Simulation summary

We ran B2GP-PLYP-D3(BJ)//ωB97X-D3(BJ) on the gas-phase dissociative ionization e⁻ + IrCp(CO)(thf) → Ir(CO)(thf) + Cp⁺ + 2 e⁻ (thf: tetrahydrofuran) (remark: not checked against measurements) and found that its E_th (thermochemical, 0 K) is 11.23 eV.
When a substrate-free Hf0.5Zr0.5O2 film with a thickness of 6 cation layers, cut parallel to the (001) plane of the polar Pca21 crystal (polar axis c, Hf and Zr in alternate planes, with 1 × (O added as a peroxide) on each face per 26 Å² cell, faces named by its polarization as cut) is calculated with r2SCAN+rVV10 (remark: not checked against measurements; the film left that phase as it relaxed, and what it became depends on the search; rough, as the bare film leaves this phase), the E_ads per O bound as peroxide (vs. bare film + O2, negative if favorable) is 0.026 eV.
We ran PBE0-D3(BJ)//ωB97X-D3(BJ) on the association complex formed by Mo(CH2CHCH2)4 and AlCl3 in the gas phase before they exchange ligands to yield Mo(CH2CHCH2)3Cl and Al(CH2CHCH2)Cl2 (in the singlet electronic state) (remark: not checked against measurements) and found that its enthalpy change from the free reactants at 298 K is -82.2 kJ/mol.
We ran r2SCAN with semicore states on an O atom (bonded to 3 In and 1 Zn at 2.01 to 2.20 Å) in amorphous In-Ga-Zn oxide (In:Ga:Zn = 10:1:1) (defect-free, quenched sample 6) (remark: such values missed their lab check; a learned potential made the glass) and found that its ¹⁷O QCC (C_Q) is 4.90 MHz.
When a boron-for-gallium substitution neighboring a hydrogen interstitial defect (B(Ga)–H(i)) in GaAs (gallium monoarsenide) (-1 charge state, C_3v configuration) is calculated with r²SCAN, the B-H bond distance at the defect in the 64-site cell with one k-point is 1.203 angstrom and the net integrated spin magnetization is 0 μB.
We ran r²SCAN on an O atom (bonded to 2 In and 1 Ga; to 3 In and 1 Ga without the defect; 3.53 Å from the defect) at interstitial H (charge -1; as a hydroxyl; nearest metals Ga at 2.5 Å, In at 2.6 Å, In at 2.7 Å, Ga at 2.8 Å and In at 3.5 Å) in a-In-Ga-O (cation ratio In:Ga = 2:1) (remark: not checked against measurements; a learned potential made the glass; it may ionize in a larger cell; metals trap two of the electrons, and in HSE06 such forms are almost never as stable as charge +1; without the cell's charged background, about 0.2 eV higher per unit of positive charge; with the core hole its sign may differ) and found that its initial-state O 1s core-level binding energy shift relative to the O average in the defect-free film is 0.23 eV and its initial-state O 1s core-level binding energy shift relative to the same atom in the defect-free structure is -0.28 eV.
When an In atom (bonded to 5 O; 2.83 Å from the defect) at an O vacancy holding two H (charge 0; as two H on metals; the missing O was bonded to 2 In and 2 Zn; nearest metals Zn at 2.1 Å, Zn at 2.1 Å, In at 2.2 Å, In at 2.8 Å and Zn at 3.2 Å) in a-In-Zn-O (cation ratio In:Zn = 1:5) is calculated with r²SCAN (remark: not checked against measurements; a learned potential made the glass; with the core hole its sign may differ), the initial-state In 1s core-level binding energy shift relative to the In average in the defect-free film is 0.47 eV and the initial-state In 1s core-level binding energy shift relative to the same atom in the defect-free structure is 0.16 eV.
When sulfur trapped by the nickel vacancy in Ni2Si (dinickel silicide) (space group Pnma) (energetically preferred Ni site, 8 Ni in the coordination shell of S, a single Si transferred to the Ni sublattice from its normal position) is calculated with r²SCAN, the shortest sulfur-nickel distance is 2.12 angstrom and the off-center displacement of S from the vacancy at the nearest ideal Si site is 0.30 angstrom.